Simulation summary

Formula & System & Theory & Remark & Total ionization cross section at an incident electron energy of 8 eV [Å²] & Total ionization cross section at an incident electron energy of 10 eV [Å²] & Total ionization cross section at an incident electron energy of 12 eV [Å²] & Total ionization cross section at an incident electron energy of 15 eV [Å²] \\
\hline
gaseous CrMe2 & name: dimethylchromium & binary-encounter-Bethe (BEB) theory on Hartree-Fock orbitals with an ωB97M-V threshold & not checked against measurements; its ionization threshold is unsure & 0.0288 & 0.522 & 1.17 & 2.42 \\